{"compound": "HfZr3Si3Ge", "space_group": "Pm", "method": "PET-OMAD-S (machine-learned potential)", "bulk modulus K [GPa]": 134}
{"compound": "CsPbBr2Cl", "space_group": "P4/mmm", "method": "PET-OMAD-S (machine-learned potential)", "bulk modulus K [GPa]": 22}
{"compound": "Fe2Co2PtNi", "space_group": "P4/mmm", "method": "EAM (force field)", "bulk modulus K [GPa]": 193}
{"compound": "Ga2AsBi", "space_group": "P3m1", "method": "PET-OMat-S (machine-learned potential)", "bulk modulus K [GPa]": 43}